Relaxed structures from a DFT study of interstitial H in amorphous In-Ga-Mg oxide (In:Ga:Mg = 1:1:1)

They can include metastable forms and reference structures, such as a clean host or a free molecule. Learned potentials proposed many of the starting structures, and made any amorphous part.

A periodic cell (Ga22HIn22Mg22O88, charge +1), relaxed in r2SCAN:
155
Lattice="12.3626 0 0 0 12.3626 0 0 0 12.3626" pbc="T T T"
O 11.496 3.951 0.044
O 3.099 11.031 0.117
Mg 2.674 2.888 0.434
O 4.765 3.369 0.469
Ga 5.078 5.17 0.635
O 6.657 6.123 0.635
In 3.066 8.97 0.602
Ga 10.623 5.439 1.002
Ga 0.144 8.204 1.006
O 8.955 4.524 1.101
O 10.89 9.071 1.062
O 0.058 6.383 1.241
O 5.027 8.477 1.187
In 6.824 9.712 1.169
Mg 11.026 11.079 1.169
O 5.819 0.62 1.314
O 0.631 11.541 1.277
Mg 4.115 12.072 1.386
O 8.338 8.268 1.492
O 8.296 11.207 1.536
Mg 12.129 2.953 1.694
O 3.348 1.435 1.778
Mg 1.924 5.476 1.844
O 9.848 1.95 1.935
O 3.949 6.007 1.866
In 7.916 0.934 2.024
Ga 5.068 2.282 2.007
O 1.655 3.572 1.968
Mg 7.92 6.267 2.146
O 1.602 8.942 2.083
O 6.888 2.695 2.503
Ga 9.928 8.328 2.545
O 9.936 6.5 2.63
Ga 1.644 10.806 2.617
O 11.295 4.419 2.748
Ga 4.852 7.412 2.753
O 3.493 10.972 2.838
Mg 9.335 3.744 2.937
O 10.645 11.294 3.083
O 6.419 10.125 3.318
Ga 8.76 10.914 3.29
O 0.057 1.894 3.366
In 2.177 2.142 3.397
Ga 11.721 6.214 3.406
O 6.539 7.241 3.479
O 11.733 8.153 3.55
O 4.544 3.088 3.673
O 1.281 6.235 3.668
In 10.621 0.923 3.823
O 7.866 4.864 3.771
Mg 1.506 8.2 3.858
O 8.454 0.228 4.001
O 3.673 8.097 3.954
O 9.173 9.273 3.994
Ga 4.921 10.944 4.034
Ga 6.479 3.481 4.117
O 0.835 10.602 4.228
Mg 11.9 3.549 4.436
Mg 11.275 9.901 4.405
O 5.481 0.253 4.559
O 10.008 2.807 4.737
Mg 7.321 8.908 4.666
O 1.72 3.742 4.928
Ga 7.052 6.102 4.884
O 2.375 0.746 4.973
Mg 3.813 4.344 5.074
O 11.581 5.383 5.225
O 5.722 4.903 5.251
Ga 0.978 11.99 5.471
Mg 7.242 0.204 5.582
O 7.095 2.532 5.613
O 11.622 0.321 5.652
Ga 3.616 8.593 5.726
O 4.432 10.278 5.704
In 1.297 5.997 5.801
O 1.797 8.268 5.808
H 1.634 3.453 5.867
In 4.21 1.008 5.991
O 7.436 7.427 6.038
O 7.551 10.409 6.108
Ga 8.929 2.735 6.24
O 3.305 5.842 6.248
O 10.995 9.571 6.267
O 4.214 3.068 6.601
In 10.432 5.932 6.829
O 8.622 0.825 6.89
O 8.517 4.612 6.928
O 1.31 11.011 6.983
In 6.176 3.909 7.094
In 0.38 9.004 7.157
O 4.506 8.24 7.315
In 5.835 10.075 7.33
O 5.766 0.24 7.397
O 0.141 6.804 7.392
In 9.24 9.646 7.382
In 10.634 0.485 7.489
O 1.352 3.915 7.495
O 10.174 2.639 7.732
Ga 4.098 6.492 7.771
O 9.62 7.524 7.827
O 2.963 1.139 7.874
Ga 2.919 3.034 8
O 5.752 5.734 8.141
In 7.52 6.995 8.13
Mg 12 3.162 8.261
Mg 7.406 0.849 8.433
O 0.002 1.212 8.562
O 7.435 9.131 8.566
O 10.285 11.113 8.568
O 7.006 2.82 8.658
O 10.899 4.976 8.694
Mg 0.774 5.474 8.726
In 1.463 12.036 8.723
In 4.54 0.389 9.118
In 8.919 3.927 9.069
O 2.711 6.321 9.069
O 0.738 9.377 9.164
O 5.384 10.645 9.297
O 3.914 3.486 9.473
O 8.361 5.952 9.739
In 10.454 6.762 9.891
O 0.556 3.615 9.998
O 7.816 11.918 9.989
O 2.995 11.8 10.053
In 1.821 7.921 10.187
Ga 7.017 10.159 10.185
In 11.395 10.299 10.2
O 0.243 6.384 10.429
O 10.171 8.722 10.375
In 5.884 3.461 10.469
Mg 3.325 5.053 10.46
O 5.519 1.37 10.644
O 0.388 11.86 10.637
In 12.228 1.711 10.693
O 10.17 1.765 10.779
Mg 4.159 10.433 10.819
O 7.944 3.662 11.01
O 3.821 8.455 11.03
Ga 9.226 0.184 11.075
O 5.072 5.511 11.123
Ga 0.464 4.801 11.445
O 7.238 8.772 11.411
Mg 5.656 7.494 11.689
Mg 8.146 5.465 11.779
O 10.283 11.273 11.753
Ga 6.396 0.364 11.884
O 1.164 8.749 11.947
O 5.889 10.952 11.896
O 2.209 4.836 12.05
O 9.885 6.498 11.962
O 1.396 1.529 12.079
Mg 9.267 8.444 12.086
Ga 1.574 12.026 12.073
O 8.054 1.095 12.24
Mg 9.259 2.826 12.359

A periodic cell (Ga22HIn22Mg22O88, charge +1), relaxed in HSE06:
155
Lattice="12.3626 0 0 0 12.3626 0 0 0 12.3626" pbc="T T T"
Mg 9.245 2.825 0.005
O 11.504 3.972 0.067
O 3.114 11.034 0.111
Mg 2.66 2.884 0.448
O 4.74 3.374 0.495
Ga 5.074 5.168 0.629
O 6.653 6.122 0.624
In 3.073 8.976 0.587
Ga 10.614 5.448 0.998
Ga 0.153 8.205 1.036
O 8.95 4.526 1.097
O 10.9 9.07 1.06
O 5.024 8.491 1.183
In 6.822 9.719 1.162
Mg 11.053 11.07 1.157
O 5.787 0.633 1.313
O 0.049 6.387 1.27
O 0.649 11.53 1.271
Mg 4.089 12.089 1.402
O 8.337 8.284 1.476
O 8.262 11.227 1.539
Mg 12.123 2.992 1.717
O 3.326 1.445 1.818
Mg 1.925 5.475 1.842
O 3.946 6.025 1.843
In 7.895 0.944 2.036
O 9.813 1.957 1.96
Ga 5.043 2.293 2.025
O 1.649 3.577 1.98
Mg 7.915 6.271 2.132
O 1.624 8.952 2.086
O 6.861 2.683 2.518
Ga 9.924 8.333 2.527
O 9.929 6.51 2.618
Ga 1.651 10.806 2.625
Ga 4.848 7.419 2.74
O 11.277 4.432 2.763
Mg 9.328 3.754 2.941
O 3.492 10.99 2.855
O 10.648 11.314 3.064
O 6.408 10.118 3.311
Ga 8.775 10.928 3.269
O 0.042 1.914 3.372
In 2.154 2.157 3.421
Ga 11.721 6.225 3.393
O 6.533 7.239 3.462
O 11.741 8.161 3.52
O 4.538 3.101 3.692
O 1.28 6.238 3.668
In 10.612 0.937 3.822
O 7.849 4.866 3.762
Mg 1.525 8.19 3.849
O 8.451 0.223 4
O 3.678 8.08 3.959
O 9.177 9.287 3.969
Ga 4.928 10.943 4.04
Ga 6.471 3.484 4.124
O 0.827 10.631 4.226
Mg 11.881 3.567 4.445
Mg 11.284 9.905 4.387
O 5.477 0.247 4.586
Mg 7.329 8.914 4.651
O 10.009 2.809 4.754
Ga 7.039 6.109 4.867
O 2.365 0.769 5
O 1.706 3.752 4.952
Mg 3.811 4.34 5.099
O 11.577 5.406 5.22
O 5.721 4.909 5.258
Ga 0.967 12.002 5.48
Mg 7.246 0.194 5.587
O 7.1 2.553 5.621
O 11.609 0.326 5.651
Ga 3.62 8.59 5.722
O 4.457 10.257 5.705
In 1.298 6.013 5.785
O 1.798 8.285 5.798
H 1.617 3.476 5.893
In 4.211 1.015 6.002
O 7.439 7.425 6.021
O 7.557 10.396 6.114
O 11.002 9.539 6.243
Ga 8.93 2.739 6.253
O 3.289 5.834 6.265
O 4.221 3.063 6.613
In 10.45 5.933 6.834
O 8.622 0.831 6.891
O 8.54 4.613 6.931
O 1.283 11.024 6.995
In 6.177 3.915 7.089
In 0.38 9.006 7.149
O 4.505 8.23 7.307
In 5.848 10.044 7.327
O 5.765 0.252 7.405
O 0.162 6.797 7.377
In 9.249 9.63 7.354
In 10.629 0.483 7.485
O 1.354 3.887 7.519
O 10.162 2.628 7.766
Ga 4.1 6.489 7.776
O 9.625 7.519 7.811
O 2.979 1.138 7.894
Ga 2.927 3.029 8.012
O 5.765 5.743 8.121
In 7.533 6.995 8.113
Mg 11.993 3.151 8.282
Mg 7.407 0.858 8.434
O 10.302 11.088 8.522
O 12.35 1.193 8.574
O 7.009 2.836 8.647
O 7.451 9.12 8.554
O 10.9 4.983 8.69
Mg 0.782 5.471 8.713
In 1.474 12.05 8.721
In 4.554 0.363 9.117
In 8.913 3.948 9.055
O 2.721 6.322 9.082
O 0.713 9.334 9.16
O 5.409 10.634 9.283
O 3.923 3.5 9.472
O 8.37 5.957 9.722
In 10.458 6.757 9.892
O 0.529 3.585 10.013
O 3.012 11.757 10.019
O 7.849 11.913 9.979
In 1.813 7.911 10.187
Ga 7.038 10.165 10.172
In 11.38 10.302 10.172
In 5.889 3.459 10.445
O 0.245 6.363 10.419
O 10.193 8.709 10.381
Mg 3.33 5.051 10.471
O 5.535 1.368 10.62
O 0.402 11.831 10.627
In 12.231 1.685 10.7
Mg 4.183 10.418 10.809
O 10.192 1.739 10.85
O 7.946 3.665 10.992
O 3.822 8.453 11.026
Ga 9.217 0.178 11.113
O 5.082 5.492 11.12
Ga 0.462 4.786 11.436
O 7.237 8.781 11.402
Mg 5.662 7.5 11.691
O 10.291 11.261 11.748
Mg 8.143 5.462 11.769
Ga 6.372 0.376 11.898
O 5.904 10.96 11.885
O 1.427 1.506 12.046
O 2.201 4.821 12.046
O 9.878 6.493 11.953
O 1.191 8.691 11.969
Mg 9.266 8.439 12.074
Ga 1.581 12.009 12.065
O 8.034 1.096 12.251

A periodic cell (Ga22In22Mg22O88), relaxed in r2SCAN:
154
Lattice="12.3626 0 0 0 12.3626 0 0 0 12.3626" pbc="T T T"
O 11.462 3.964 0.037
O 3.115 11.073 0.095
Mg 2.659 2.896 0.416
O 4.761 3.376 0.444
Ga 5.047 5.181 0.615
O 6.634 6.131 0.63
In 3.072 9.02 0.625
Ga 10.621 5.456 1.011
Ga 0.149 8.208 1.006
O 8.943 4.545 1.108
O 10.891 9.075 1.061
O 0.063 6.383 1.174
O 5.025 8.483 1.187
In 6.816 9.724 1.161
Mg 11.027 11.081 1.167
O 5.796 0.633 1.298
O 0.635 11.528 1.265
Mg 4.072 12.126 1.406
O 8.333 8.283 1.494
O 8.285 11.222 1.527
Mg 12.083 2.953 1.691
O 3.334 1.486 1.811
O 9.852 1.968 1.918
O 1.591 3.576 1.883
Mg 1.885 5.473 1.88
O 3.93 6.009 1.858
In 7.917 0.952 2.01
Ga 5.067 2.306 1.997
Mg 7.912 6.267 2.14
O 1.596 8.934 2.105
O 6.901 2.707 2.481
Ga 9.927 8.339 2.548
O 9.927 6.51 2.633
Ga 1.628 10.805 2.632
Ga 4.846 7.402 2.747
O 11.294 4.432 2.754
O 3.489 10.948 2.812
Mg 9.353 3.76 2.953
O 10.628 11.304 3.076
O 0.046 1.876 3.339
O 6.421 10.138 3.31
Ga 8.74 10.928 3.285
In 2.155 2.25 3.426
Ga 11.683 6.212 3.465
O 6.537 7.246 3.471
O 11.7 8.162 3.555
O 4.591 3.119 3.654
O 1.226 6.246 3.672
In 10.616 0.935 3.823
O 7.867 4.877 3.77
O 3.68 8.091 3.948
Mg 1.496 8.17 3.894
O 8.441 0.244 3.991
O 9.159 9.289 3.992
Ga 4.913 10.945 4.024
Ga 6.479 3.498 4.102
O 0.804 10.614 4.228
Mg 11.258 9.915 4.412
O 5.471 0.258 4.542
Mg 12.007 3.531 4.452
O 10.024 2.811 4.736
Mg 7.312 8.92 4.665
O 1.769 3.783 4.84
O 2.383 0.702 4.906
Ga 7.043 6.111 4.884
Mg 3.761 4.322 5.06
O 5.715 4.915 5.246
O 11.525 5.347 5.225
Ga 0.972 12.006 5.464
Mg 7.228 0.253 5.573
O 7.105 2.545 5.596
O 11.609 0.324 5.652
Ga 3.623 8.571 5.727
O 4.445 10.264 5.688
In 1.31 5.727 5.807
O 1.821 8.296 5.813
In 4.176 1.025 5.955
O 7.434 7.442 6.031
O 7.55 10.428 6.105
Ga 8.935 2.767 6.231
O 3.337 5.874 6.241
O 10.992 9.565 6.272
O 4.232 3.069 6.576
In 10.448 5.971 6.837
O 8.616 0.85 6.892
O 8.504 4.633 6.927
O 1.283 11.027 6.982
In 6.166 3.925 7.08
In 0.394 8.975 7.134
O 0.145 6.784 7.329
O 4.534 8.254 7.321
In 5.831 10.096 7.324
O 5.747 0.273 7.377
In 9.238 9.668 7.381
In 10.629 0.522 7.489
O 1.33 4.054 7.546
O 10.174 2.674 7.73
O 2.923 1.185 7.838
Ga 4.098 6.51 7.773
O 9.609 7.547 7.835
Ga 2.876 3.096 7.904
O 5.754 5.746 8.148
In 7.508 7.015 8.126
Mg 12.004 3.221 8.262
Mg 7.392 0.864 8.428
O 12.356 1.259 8.557
O 7 2.837 8.648
O 7.433 9.152 8.565
O 10.283 11.142 8.561
O 10.875 5.013 8.713
Mg 0.762 5.55 8.745
In 1.446 12.08 8.698
In 4.509 0.447 9.084
In 8.907 3.957 9.061
O 2.713 6.37 9.079
O 0.708 9.352 9.153
O 5.39 10.683 9.283
O 3.906 3.501 9.401
O 8.34 5.978 9.745
In 10.434 6.784 9.906
O 0.52 3.644 10.023
O 2.991 11.806 10.005
O 7.822 11.934 9.977
In 1.827 7.954 10.21
Ga 7.01 10.18 10.183
In 11.391 10.31 10.182
In 5.868 3.484 10.442
Mg 3.311 5.047 10.421
O 0.231 6.425 10.446
O 10.15 8.747 10.38
O 5.511 1.388 10.622
O 0.381 11.867 10.614
In 12.225 1.741 10.69
O 10.167 1.773 10.784
Mg 4.163 10.465 10.8
O 7.934 3.679 11.003
O 3.823 8.494 11.045
Ga 9.222 0.195 11.074
O 5.053 5.522 11.104
O 7.23 8.781 11.407
Ga 0.454 4.837 11.473
Mg 5.641 7.511 11.684
Mg 8.132 5.479 11.781
O 10.284 11.286 11.751
Ga 6.378 0.385 11.873
O 5.906 10.964 11.871
O 1.424 1.517 12.034
O 2.217 4.851 12.015
O 9.865 6.516 11.971
O 1.169 8.805 11.96
Mg 9.259 8.46 12.092
Ga 1.562 12.021 12.055
O 8.041 1.11 12.229
Mg 9.261 2.852 12.354

A periodic cell (Ga22HIn22Mg22O88, charge -1), relaxed in r2SCAN:
155
Lattice="12.3626 0 0 0 12.3626 0 0 0 12.3626" pbc="T T T"
Mg 9.392 2.831 0.029
O 11.555 3.944 0.032
Mg 2.715 2.909 0.418
O 4.926 3.419 0.388
In 3.079 9.155 0.517
Ga 5.039 5.279 0.588
O 6.695 6.074 0.656
Ga 10.697 5.435 0.998
Ga 0.177 8.238 1.041
O 9.038 4.512 1.129
O 10.893 9.078 1.091
O 0.119 6.408 1.244
O 4.974 8.428 1.173
In 6.799 9.683 1.213
Mg 4.281 12.075 1.193
O 5.952 0.72 1.256
Mg 11.075 11.07 1.264
O 0.65 11.588 1.391
O 8.329 8.25 1.535
O 8.325 11.191 1.585
O 3.462 1.467 1.705
Mg 12.224 2.954 1.733
Ga 5.204 2.325 1.942
Mg 1.939 5.491 1.909
O 3.943 5.952 1.945
In 8.001 0.938 2.048
O 9.964 1.939 1.971
O 1.744 3.591 1.968
O 1.668 8.991 2.063
Mg 7.927 6.223 2.179
O 7.049 2.704 2.539
O 9.962 6.501 2.615
Ga 9.927 8.326 2.563
Ga 1.751 10.85 2.672
O 3.607 10.989 2.694
O 11.401 4.432 2.756
Ga 4.826 7.405 2.765
Mg 9.454 3.768 2.955
O 10.671 11.312 3.146
O 6.41 10.082 3.316
In 2.291 2.156 3.396
Ga 11.741 6.231 3.389
Ga 8.791 10.934 3.352
O 0.148 1.943 3.454
O 6.509 7.174 3.509
O 11.777 8.178 3.487
O 4.706 3.149 3.565
O 1.313 6.233 3.693
O 7.955 4.842 3.83
Mg 1.524 8.214 3.848
In 10.699 0.972 3.861
O 3.673 8.161 3.956
O 9.177 9.269 4.011
Ga 4.956 10.978 4.005
O 8.518 0.248 4.08
Ga 6.563 3.431 4.161
O 0.869 10.557 4.232
Mg 11.311 9.886 4.399
O 5.565 0.25 4.594
O 10.122 2.9 4.746
Mg 12.097 3.591 4.66
Mg 7.298 8.874 4.662
O 2.422 0.522 4.765
Ga 7.107 6.057 4.938
O 2.044 3.539 5.035
Mg 3.911 4.34 4.976
O 11.531 5.545 5.151
O 5.813 4.833 5.327
Ga 0.954 11.976 5.463
Mg 7.305 0.238 5.692
O 11.588 0.291 5.699
O 7.256 2.509 5.687
Ga 3.575 8.682 5.718
O 4.351 10.387 5.69
In 1.272 5.978 5.815
O 1.774 8.275 5.815
In 4.134 0.857 5.971
O 7.498 7.427 6.02
Ga 8.962 3.14 6.135
O 7.427 10.342 6.063
O 3.305 5.812 6.193
O 10.978 9.52 6.235
O 4.275 2.935 6.442
O 8.573 4.854 6.865
In 10.523 6.029 6.856
Ga 2.277 3.176 6.956
O 0.503 4.054 6.972
O 1.294 11.001 6.977
In 5.996 3.808 7.213
In 0.357 9.019 7.189
O 8.418 0.215 7.325
O 4.5 8.273 7.262
O 0.151 6.835 7.439
In 9.23 9.714 7.36
In 5.767 10.168 7.363
In 10.456 0.424 7.525
O 2.557 1.35 7.529
O 5.48 0.348 7.556
O 9.895 2.577 7.654
Ga 4.085 6.512 7.708
O 9.674 7.563 7.899
O 5.727 5.744 8.095
In 7.56 6.942 8.073
Mg 11.696 3.163 8.219
H 2.659 4.045 8.223
O 12.178 1.226 8.528
O 7.523 9.061 8.502
O 10.448 10.99 8.602
In 1.432 12.163 8.632
Mg 7.134 0.698 8.731
O 7.056 2.837 8.689
O 10.75 4.957 8.748
Mg 0.77 5.362 8.652
In 4.198 1.313 9.038
O 2.731 6.322 9.028
In 8.829 3.978 9.068
O 0.795 9.345 9.18
O 5.573 10.535 9.37
O 4.309 3.264 9.736
O 0.504 3.611 9.842
O 8.295 5.983 9.777
O 3.133 12.119 9.781
In 10.447 6.791 9.907
Ga 7.171 9.967 10.098
In 1.864 7.877 10.198
Mg 3.433 4.914 10.299
In 11.528 10.256 10.265
O 7.893 11.715 10.322
O 0.256 6.341 10.377
O 5.866 1.126 10.464
O 10.201 8.747 10.48
In 12.248 1.734 10.629
O 0.502 11.916 10.6
Mg 4.167 10.705 10.664
O 10.205 1.772 10.767
In 6.09 3.221 10.762
O 3.782 8.675 10.956
O 8.066 3.668 11.084
Ga 9.368 0.161 11.166
O 4.866 5.826 11.198
Ga 0.502 4.745 11.353
O 7.245 8.775 11.483
Mg 5.544 7.625 11.638
Ga 6.591 0.156 11.844
Mg 8.171 5.489 11.816
O 10.529 11.347 11.823
O 2.251 4.696 11.893
O 1.121 8.781 11.926
O 9.914 6.491 11.979
O 1.272 1.63 12.176
Mg 9.283 8.42 12.151
O 5.655 10.961 12.21
Ga 1.47 12.142 12.178
O 8.177 1.088 12.28
O 3.025 11.2 12.327

A periodic cell (Ga22HIn22Mg22O88, charge -1), relaxed in HSE06:
155
Lattice="12.3626 0 0 0 12.3626 0 0 0 12.3626" pbc="T T T"
Mg 9.384 2.829 0.043
O 11.569 3.954 0.054
Mg 2.701 2.901 0.422
O 4.937 3.433 0.385
In 3.086 9.148 0.491
Ga 5.044 5.292 0.583
O 6.706 6.065 0.653
Ga 10.696 5.439 1.001
O 9.045 4.51 1.131
Ga 0.194 8.227 1.067
O 10.914 9.073 1.082
O 4.971 8.438 1.164
In 6.798 9.69 1.211
Mg 11.114 11.058 1.242
Mg 4.27 12.088 1.213
O 5.935 0.734 1.259
O 0.114 6.402 1.275
O 0.675 11.583 1.36
O 8.335 8.27 1.52
O 8.292 11.209 1.591
O 3.456 1.487 1.73
Mg 12.208 2.989 1.766
Ga 5.196 2.345 1.943
Mg 1.942 5.482 1.918
O 3.944 5.958 1.936
O 9.943 1.942 1.994
O 1.73 3.585 1.969
In 7.986 0.945 2.06
O 1.692 9.002 2.065
Mg 7.932 6.23 2.17
Ga 9.935 8.333 2.543
O 7.038 2.698 2.551
O 9.963 6.513 2.608
Ga 1.756 10.851 2.661
O 3.604 11.027 2.727
O 11.383 4.442 2.779
Ga 4.827 7.408 2.75
Mg 9.446 3.773 2.963
O 10.683 11.326 3.118
O 6.395 10.073 3.315
Ga 8.818 10.944 3.329
In 2.275 2.17 3.411
Ga 11.744 6.24 3.385
O 0.137 1.957 3.469
O 6.509 7.177 3.495
O 11.793 8.187 3.463
O 4.713 3.174 3.566
O 1.315 6.233 3.695
O 7.943 4.853 3.823
Mg 1.546 8.201 3.838
In 10.693 0.981 3.86
O 3.678 8.14 3.955
O 9.19 9.281 3.987
Ga 4.959 10.974 4.027
O 8.521 0.24 4.077
Ga 6.56 3.447 4.162
O 0.867 10.599 4.221
Mg 11.329 9.893 4.386
O 5.557 0.236 4.643
Mg 7.315 8.879 4.644
Mg 12.072 3.601 4.678
O 2.413 0.57 4.818
O 10.11 2.898 4.76
Ga 7.091 6.067 4.923
O 2.043 3.565 5.032
Mg 3.913 4.351 4.983
O 11.538 5.562 5.152
O 5.814 4.84 5.336
Ga 0.945 11.989 5.472
Mg 7.309 0.248 5.687
O 11.565 0.283 5.696
O 7.25 2.533 5.686
Ga 3.586 8.649 5.715
O 4.399 10.331 5.702
In 1.276 5.97 5.803
O 1.779 8.289 5.802
In 4.137 0.891 5.999
O 7.485 7.428 6.013
O 7.466 10.309 6.086
Ga 8.957 3.139 6.152
O 3.3 5.829 6.192
O 10.996 9.483 6.215
O 4.253 2.963 6.441
O 8.604 4.861 6.871
In 10.551 6.006 6.869
Ga 2.26 3.185 6.952
O 0.474 4.023 6.958
O 1.268 11.016 6.992
In 5.982 3.793 7.212
In 0.369 9.01 7.178
O 8.394 0.269 7.315
O 4.503 8.239 7.263
In 9.243 9.648 7.334
O 0.18 6.814 7.426
In 5.806 10.047 7.356
In 10.427 0.417 7.513
O 5.442 0.463 7.593
O 2.543 1.383 7.563
O 9.886 2.577 7.673
Ga 4.089 6.486 7.719
O 9.683 7.539 7.884
O 5.737 5.73 8.086
In 7.576 6.91 8.059
Mg 11.687 3.146 8.226
H 2.632 4.085 8.214
O 12.143 1.198 8.539
O 7.53 9.024 8.511
Mg 0.782 5.34 8.646
O 10.409 10.966 8.554
In 1.433 12.185 8.629
Mg 7.106 0.716 8.721
O 7.055 2.866 8.692
O 10.748 4.953 8.756
O 2.746 6.32 9.044
In 4.173 1.336 9.072
In 8.825 3.988 9.065
O 0.753 9.3 9.177
O 5.59 10.546 9.326
O 4.318 3.281 9.751
O 0.485 3.586 9.843
O 8.307 5.978 9.771
O 3.119 12.127 9.793
In 10.456 6.775 9.912
Ga 7.177 9.98 10.087
In 1.862 7.868 10.186
In 11.485 10.263 10.214
Mg 3.441 4.922 10.324
O 7.894 11.724 10.326
O 0.26 6.317 10.367
O 5.861 1.135 10.479
O 10.214 8.724 10.473
In 12.246 1.713 10.628
Mg 4.188 10.713 10.644
O 0.492 11.88 10.582
O 10.224 1.749 10.831
In 6.099 3.212 10.761
O 3.785 8.697 10.927
O 8.067 3.667 11.081
Ga 9.355 0.156 11.201
O 4.848 5.868 11.214
Ga 0.504 4.725 11.344
O 7.239 8.793 11.474
Mg 5.535 7.654 11.622
Mg 8.176 5.484 11.816
O 10.513 11.316 11.812
Ga 6.582 0.167 11.856
O 2.245 4.675 11.89
O 9.914 6.485 11.976
O 1.174 8.694 11.952
O 1.323 1.602 12.107
Mg 9.284 8.416 12.136
Ga 1.492 12.12 12.138
O 5.666 10.967 12.207
O 8.166 1.09 12.299
O 3.045 11.189 12.332

A periodic cell (Ga22HIn22Mg22O88, charge +1), relaxed in r2SCAN:
155
Lattice="12.3626 0 0 0 12.3626 0 0 0 12.3626" pbc="T T T"
O 1.14 1.632 0.01
Mg 9.298 2.832 -0.001
O 11.478 3.942 0.027
O 2.975 11.131 0.076
O 4.717 3.381 0.541
Mg 2.661 2.903 0.555
Ga 5.047 5.177 0.603
O 6.63 6.132 0.572
In 3.068 9.088 0.613
Ga 10.64 5.435 1.013
Ga 0.142 8.229 1.035
O 8.961 4.528 1.112
O 10.872 9.063 1.117
O 0.071 6.394 1.182
O 5.023 8.517 1.207
In 6.833 9.744 1.206
Mg 10.938 11.063 1.262
Mg 4.21 12.039 1.276
O 5.876 0.683 1.376
O 0.561 11.507 1.443
O 8.329 8.248 1.528
Mg 12.065 2.82 1.645
O 8.378 11.192 1.571
Mg 1.922 5.652 1.719
O 3.335 1.415 1.795
O 3.924 6.065 1.797
O 9.95 1.932 1.926
In 7.98 0.941 2.049
Ga 5.131 2.287 2.02
O 1.654 3.724 2.08
Mg 7.905 6.246 2.135
O 1.62 8.913 2.122
O 7.009 2.731 2.501
O 9.953 6.461 2.635
Ga 9.913 8.292 2.594
O 11.341 4.37 2.739
Ga 4.831 7.432 2.746
Ga 1.676 10.764 2.707
O 3.545 10.949 2.777
Mg 9.367 3.739 2.954
H 1.646 3.976 3.062
O 10.635 11.259 3.187
O 0.124 1.822 3.328
Ga 11.717 6.161 3.446
O 6.471 10.157 3.353
Ga 8.734 10.895 3.361
In 2.229 1.927 3.502
O 6.514 7.228 3.465
O 1.271 6.218 3.648
O 11.709 8.107 3.589
O 4.648 3.046 3.656
O 7.901 4.881 3.791
In 10.669 0.891 3.865
Mg 1.485 8.163 3.921
O 8.473 0.235 4.032
O 3.673 8.089 3.974
O 9.157 9.24 4.048
Ga 4.934 10.949 4.04
Ga 6.532 3.47 4.118
O 0.846 10.49 4.3
Mg 12.018 3.476 4.451
Mg 11.262 9.84 4.455
O 5.506 0.231 4.63
O 10.054 2.767 4.748
O 1.825 3.7 4.653
Mg 7.3 8.913 4.724
Ga 7.029 6.1 4.872
O 2.434 0.47 4.954
Mg 3.791 4.26 5.006
O 5.725 4.877 5.239
O 11.588 5.304 5.222
Mg 7.274 0.219 5.611
O 7.141 2.525 5.624
Ga 0.964 11.874 5.554
O 11.659 0.318 5.711
Ga 3.622 8.582 5.747
O 4.447 10.265 5.714
In 1.325 5.767 5.797
O 1.831 8.202 5.857
O 7.421 7.411 6.038
In 4.186 0.901 6.056
O 7.522 10.435 6.167
Ga 8.956 2.736 6.25
O 3.327 5.714 6.297
O 11.028 9.591 6.332
O 4.23 3.008 6.535
In 10.475 5.905 6.837
O 8.544 4.618 6.947
O 8.586 0.817 6.992
In 6.155 3.879 7.075
O 1.314 10.944 7.078
In 0.41 8.927 7.196
O 0.136 6.766 7.347
O 4.522 8.201 7.323
O 1.239 4.054 7.431
In 9.272 9.638 7.42
In 5.794 10.103 7.398
In 10.619 0.482 7.539
O 5.626 0.311 7.58
O 2.757 1.223 7.728
O 10.195 2.646 7.721
Ga 2.784 3.117 7.742
Ga 4.098 6.458 7.784
O 9.65 7.495 7.829
In 7.538 6.941 8.097
O 5.752 5.683 8.158
Mg 12.007 3.174 8.261
Mg 7.325 0.823 8.529
O 12.344 1.218 8.605
O 7.516 9.07 8.551
O 10.278 11.124 8.648
O 6.995 2.842 8.678
O 10.906 4.975 8.745
Mg 0.75 5.521 8.735
In 1.487 12.071 8.754
In 8.952 3.932 9.065
O 2.727 6.262 9.111
In 4.352 1.015 9.176
O 0.742 9.318 9.216
O 3.845 3.247 9.342
O 5.473 10.501 9.384
O 8.351 5.964 9.753
In 10.441 6.793 9.9
O 0.623 3.609 9.996
O 3.119 11.996 9.972
Ga 7.111 10.073 10.116
O 7.783 11.887 10.123
In 1.868 7.896 10.25
In 11.459 10.299 10.246
Mg 3.265 4.837 10.402
O 10.166 8.755 10.411
In 5.997 3.536 10.487
O 0.249 6.391 10.451
O 5.625 1.471 10.728
In 12.218 1.738 10.711
O 0.458 11.914 10.698
O 10.164 1.761 10.759
Mg 4.162 10.578 10.785
O 8.037 3.676 11.012
Ga 9.266 0.167 11.108
O 5.014 5.383 11.068
O 3.82 8.523 11.062
Ga 0.446 4.802 11.442
O 7.247 8.857 11.489
Mg 5.635 7.587 11.729
Mg 8.184 5.481 11.782
O 10.371 11.3 11.791
Ga 6.446 0.341 11.904
O 9.897 6.512 11.977
O 1.155 8.778 11.975
O 2.196 4.765 12.067
Mg 9.289 8.454 12.137
O 5.673 11.043 12.157
O 8.104 1.084 12.279
Ga 1.421 12.112 12.285
